DFT results

formula & space group & system & theory & result \\
\hline
Ba2SrThTe7(100) & Imm2 & - & r2SCAN+rVV10 & surface energy σ 0.43 J m-2 \\
RbCuO2 & Cmcm & (100) surface & r2SCAN+U & surface energy σ 0.27 J m-2 \\
CsY(SeO3)2 & Pa-3 & (100) surface & r2SCAN meta-GGA & VBM depth below vacuum 6.47 eV \\
Sc3CuAl3Ge2 & P-62m & - & r2SCAN meta-GGA & electrical resistivity due to phonon scattering at 300 K in the direction of highest conductivity (r²SCAN plus any spin-orbit coupling correction) 27.79 μΩ-cm \\
Cu2Ta4O11 & C2/c & - & r2SCAN meta-GGA & lattice thermal conductivity along the a axis at 300 K from the Boltzmann transport equation with r2SCAN 1.25 W/m-K; BTE-calculated b-direction phonon thermal conductivity κph at 300 K in r2SCAN 1.30 W/m-K; κph ∥ c (300 K, BTE, r2SCAN) 2.03 W/m-K; MFP below which phonons contribute 50% of κ_lat at 300 K (r²SCAN, BTE) 2.5 nm; lattice contribution to the thermal conductivity at 300 K (directional average, single isotope per element, r2SCAN + BTE) 1.56 W/m-K; relative weight of four-phonon processes in the scattering of heat-conducting phonons at 300 K (r2SCAN Boltzmann transport) 20.8 % \\
ScSeBr & Pmmn & - & r2SCAN+rVV10 & average volume per atom 26.7 Å³/atom \\
RbMg4P3 & R-3m & - & perturbation theory (r2SCAN) & clamped-ion permittivity ε∞ used for AMSET transport calculations 5.9 \\
CuMg2InSe4 & Pmn21 & - & HSE06 hybrid DFT & computed minimum vertical gap between the valence and conduction bands 1.94 eV; computed fundamental gap including spin–orbit effects 1.88 eV; crystallographic density Dx 4.38 g/cc; energy above the lowest-energy combination of other phases 14 meV/atom \\
Nb3Te4 & P63/m & - & r2SCAN+rVV10 & enthalpy of formation -0.56 eV/atom \\
FeCo8 & I4/mmm & - & DFT (PBEsol) & average phonon-limited current spin polarization 93 %; largest phonon-limited transport spin polarisation along any direction 94 %; magnitude of the mean phonon-limited current spin polarization 93 %; smallest principal value of the phonon-limited resistivity tensor at 300 K 2.38 μΩ-cm \\
Sc6TeSe2(11-1) & P2_1/c & - & r2SCAN meta-GGA & surface energy σ 0.77 J m-2 \\
Mg2Sn2AsP3 & C2 & - & r2SCAN+rVV10 & net spin moment 0.00 μB per atom \\